Simulation summary

crystal  symmetry  case  theory  remark  energy of substitution [eV]
rhombohedral sodium platinum silicide Na3Pt10Si5  R32  gold atom occupying a platinum lattice site (AuPt) (site 1 of 3), 1 in every 20 substituted  hybrid DFT (HSE06)  -  0.40
rhombohedral calcium zirconium lead oxide Ca2ZrPbO6  R3  selenium atom occupying an oxygen lattice site (SeO) (site 1 of 2), 1 in every 24 substituted  hybrid DFT (HSE06)  -  4.45
cubic TaCo2Al intermetallic  Fm-3m  strontium atom occupying a tantalum lattice site (SrTa), 1 in every 8 substituted  PET-OMat-S (machine-learned potential)  -  2.84
monoclinic ZrSn3S4Se4  C2/m  bromine atom occupying a sulfur lattice site (BrS) (next to 2 Sn and 1 Zr), 1 in every 8 substituted  DFT (LDA)  doubtful: it includes the strain energy of another functional's geometry  -0.89
Ba2Pt6GaGe  R-3m  K substituting for Ba, 1 in 6  DFT (PBEsol)  -  1.88
cubic barium ruthenium indium oxide Ba2RuInO6  Fm-3m  cadmium atom occupying an indium lattice site (CdIn), 1 in every 4 substituted  DFT (PBEsol)  not the ground state  1.70
orthorhombic HHgOF  P2_12_12_1  cadmium atom occupying a mercury lattice site (CdHg), 1 in every 8 substituted  rVV10  -  -2.05
monoclinic Cu2HgSiSTe3  Cm  bismuth atom occupying a mercury lattice site (BiHg), 1 in every 4 substituted  DFT (LDA)  doubtful: it includes the strain energy of another functional's geometry  0.90
α-molybdenum diboride  P6/mmm  fluorine atom occupying a boron lattice site (FB), 1 in every 16 substituted  DFT (r2SCAN)  -  1.51
monoclinic hafnium platinum sulfide HfPt3S8  C2/m  aluminum atom occupying a platinum lattice site (AlPt) (site 2 of 2), 1 in every 9 substituted  vdW-DF-cx  doubtful: it includes the strain energy of another functional's geometry  -1.67
orthorhombic Mg5Sc3 intermetallic  Cmmm  tantalum atom occupying a scandium lattice site (TaSc) (14-fold site), 1 in every 12 substituted  MACE-MPA-0 (machine-learned potential)  -  1.56
Cr3Si-type Nb3Pt  -  copper atom occupying a platinum lattice site (CuPt), 1 in every 8 substituted  r²SCAN+rVV10  -  1.89
NiAu3  P4/mmm  Ag substituting for Au (next to 12 Au), 1 in 24  PET-OMat-S (machine-learned potential)  -  -0.17
1:2 ordered perovskite barium calcium tantalate  -  tungsten atom occupying a tantalum lattice site (WTa), 1 in every 6 substituted  DFT (PBEsol)  -  3.26
orthorhombic SnSi5C6  C222  phosphorus atom occupying a carbon lattice site (PC) (next to 4 Si), 1 in every 12 substituted  DFT (PBEsol)  doubtful  1.58
trigonal In4PAsSb2  P3m1  tellurium atom occupying an arsenic lattice site (TeAs), 1 in every 4 substituted  hybrid DFT (HSE06)  doubtful: it includes the strain energy of another functional's geometry  0.26
triclinic Cd4Zn2S3Te3  P1  gold atom occupying a cadmium lattice site (AuCd) (site 3 of 4), 1 in every 8 substituted  DFT (r2SCAN)  -  2.14
rhombohedral aluminum zirconium carbide Al4Zr2C5  R-3m  silver atom occupying a zirconium lattice site (AgZr), 1 in every 6 substituted  PET-OMAD-S (machine-learned potential)  -  6.35
wurtz-stannite Ag2CdGeS4  -  bromine atom occupying a sulfur lattice site (BrS) (site 2 of 3), 1 in every 16 substituted  r²SCAN+D3(BJ)-ATM  doubtful: it includes the strain energy of another functional's geometry  0.84
monoclinic LuSbI6  C2  selenium atom occupying an iodine lattice site (SeI) (site 3 of 3), 1 in every 24 substituted  HSE06+D3(BJ)  -  1.92
L12 PtCu3  -  rhenium atom occupying a copper lattice site (ReCu), 1 in every 24 substituted  DFT (PBEsol)  -  1.17
cubic perovskite BaNbO3  -  antimony atom occupying a niobium lattice site (SbNb), 1 in every 8 substituted  hybrid DFT (HSE06)  doubtful: it includes the strain energy of another functional's geometry  5.67
TiTaSi  P31m  Sb substituting for Si (6-fold site), 1 in 9  optB86b-vdW  doubtful: it includes the strain energy of another functional's geometry  2.05
rhombohedral tantalum rhodium carbide Ta2RhC  R-3m  vanadium atom occupying a tantalum lattice site, 1 in every 14 substituted  DFT (r2SCAN)  -  0.20
tetragonal copper nickel zinc telluride Cu2NiZnTe4  I-42m  selenium atom occupying a tellurium lattice site (SeTe), 1 in every 16 substituted  DFT (r2SCAN)  -  -0.31
orthorhombic Sc5Fe2Cu intermetallic  Fmmm  silver atom occupying a copper lattice site (AgCu), 1 in every 4 substituted  PET-OMat-S (machine-learned potential)  -  -0.17
La2SiO5  P21/c  Hf substituting for La (7-fold site), 1 in 8  AM05  doubtful: it includes the strain energy of another functional's geometry  2.51
monoclinic Mg3Cd4S6Se  Cm  arsenic atom occupying a sulfur lattice site (AsS) (site 2 of 6), 1 in every 12 substituted  SevenNet-0+D3(BJ) (machine-learned potential)  -  2.62
rhombohedral barium chromium sulfide Ba3Cr2S6  R-3c  antimony atom occupying a sulfur lattice site (SbS), 1 in every 24 substituted  DFT (PBEsol)  not the ground state  2.87
orthorhombic zirconium pentatelluride  Cmcm  scandium atom occupying a zirconium lattice site (ScZr), 1 in every 6 substituted  rVV10  doubtful  0.02
cubic Au4In7Bi intermetallic  P-43m  tin atom occupying a bismuth lattice site (SnBi), 1 in every 4 substituted  BEEF-vdW  doubtful  -0.16
PdGeS3  C2/m  Ga substituting for Ge, 1 in 6  DFT (r2SCAN)  doubtful: it includes the strain energy of another functional's geometry  0.03